{"compound": "a-SiCN:H with 39 at.% H (modeled as Si36N22C28H54)", "system": "reaction Si-H + H2S → Si-SH + H2 of one molecule with one Si-H bond, at one 1.49 Å bond picked for a low transition state, with the attacked Si bonded to 1 H, 2 N and 1 C, and the leaving H to 1 Si", "method": "transition-state theory on r2SCAN+rVV10", "remark": "not checked against measurements; the glass is a bond-switching model; other bonds change too; no tunnelling or back reaction", "log10 of the attempt frequency in s⁻¹ at 25 °C, including the zero-point energy factor": 12.1, "log10 of the rate constant in s⁻¹ from the pre-reaction complex at 400 °C": -1.9, "log10 of the number of reactions per bond per second at 400 °C when equilibrated with the gas at 1 bar": -5.0, "log10 of the attempt frequency in s⁻¹ at 400 °C, including the zero-point energy factor": 11.8, "log10 of the rate constant in s⁻¹ from the pre-reaction complex at 900 °C": 4.0, "log10 of the number of reactions per bond per second at 900 °C when equilibrated with the gas at 1 bar": -0.2}